With PET-OMat-S (machine-learned potential), we obtain for TiWCo$_{6}$Al$_{4}$ (Pmmm) a ΔH$_{f}$ of -0.43 eV atom⁻¹.
Calculations on RuRh$_{2}$Co (R$\bar{3}$m) with vdW-DF (remark: doubtful: it includes the strain energy of another functional's geometry) yield a ΔH$_{f}$ of 0.14 eV atom⁻¹.
Calculations on Ru$_{5}$CoAl$_{6}$ (Cmmm) with DFT (r2SCAN) yield a ΔH$_{f}$ of -0.69 eV atom⁻¹.
Calculations on Zn$_{2}$Ge$_{2}$AsSb$_{3}$ (C2) with rSCAN (remark: doubtful: it includes the strain energy of another functional's geometry) yield a ΔH$_{f}$ of -0.08 eV atom⁻¹.
Calculations on LaRhCoAs2 (P4/nmm) with DFT (r2SCAN) yield a ΔH$_{f}$ of -0.94 eV atom⁻¹.
Calculations on Ag4AlGa3Te8 (Cm) with PET-OMat-S (machine-learned potential) yield a ΔH$_{f}$ of -0.25 eV atom⁻¹.
Calculations on Co3SiGe3 (Cm) with DFT-LDA (remark: doubtful: it includes the strain energy of another functional's geometry) yield a ΔH$_{f}$ of -0.20 eV atom⁻¹.
With r2SCAN+D3(BJ), we obtain for HfZrTiTe$_{6}$ (Cm) a ΔH$_{f}$ of -0.95 eV atom⁻¹.
With OFR2, we obtain for TlInCuCl$_{2}$Br$_{2}$ (Cmcm) (remark: doubtful: it includes the strain energy of another functional's geometry) a ΔH$_{f}$ of -0.81 eV atom⁻¹.
Calculations on La$_{3}$Co$_{2}$Si$_{2}$N$_{3}$ (I4/mmm) with DFT (PBEsol) yield a ΔH$_{f}$ of -1.20 eV atom⁻¹.
With PET-MAD-S 1.6 (machine-learned potential), we obtain for YIrPtSi$_{2}$ (P4/nmm) a ΔH$_{f}$ of -1.19 eV atom⁻¹.
Calculations on Pd4Se2Te3S3 (P1) with DFT-LDA (remark: doubtful: it includes the strain energy of another functional's geometry) yield a ΔH$_{f}$ of -0.25 eV atom⁻¹.